Calculated properties

With r2SCAN+rVV10, we obtain for a random mixed crystal of GeSe1−xTex (x = 0.375) [#62] (remark: The semilocal gap was 0.10 eV narrower at other k-points than at the end members' valleys, so the gap is too wide by about that) a mixing energy of 17.4 meV atom⁻¹, an interaction parameter of mixing Ω_mix of 0.148 eV per shared site, a mass per unit volume of 5.52 g cm⁻³ and a relative volume deviation from Vegard's law of 3.0 %. Calculations on a (110) slab of MnCrO4 [#63] (O-terminated, with Cr and 2 O beneath) with r2SCAN+U yield an on-site magnetic moment μ of the outermost Cr atoms of 0.17 μB and an on-site magnetic moment μ of the outermost Mn atoms of 3.94 μB. With DFT (r2SCAN), we obtain for a (001) slab of Si2BP [#122] (terminated by a half-occupied layer of BP, with 2 Si beneath) an average surface energy of the two slab faces of 1.91 J m-2 and an average of the principal surface stresses (mean of both faces, tension positive) of 2.0 N/m. With hybrid DFT (HSE06), we obtain for a Va(O) center in Y2WO6 [#19] (position 4a, x/a = 0.08, y/b = 0.84, z/c = 0.03) (remark: further charges may be stable) a (2+/0) defect level above the top of the valence band of 3.98 eV and a (2+/0) defect level below the bottom of the conduction band of 1.01 eV. With DFT (r2SCAN), we obtain for a (001) slab of cation-ordered wurtzite Zn3WN4 (N-terminated, with Zn3W beneath, from the bulk band edges) a CBM depth below vacuum of 4.8 eV. With r2SCAN+U, we obtain for a (001) slab of SrV4O10 [#2] (O-terminated, with 2 O, 2 O, O and 4 V beneath, from the bulk band edges) an ionization potential of 5.9 eV. Calculations on BaCaPtAl [#160] with r2SCAN+rVV10 yield a single-layer thickness (outermost atoms, center to center) of 3.94 Å, a lattice strain on going from bulk to free-standing monolayer of 2.4 %, an interlayer spacing in the crystal of 8.12 Å and a shortest interlayer contact of 4.55 Å. Calculations on a (10-10) slab of EuAuAs [#194] (AuAs-terminated, with 2 Eu beneath) with DFT (r2SCAN) yield a mean tensile surface stress (τ11 + τ22)/2 of 1.3 N/m.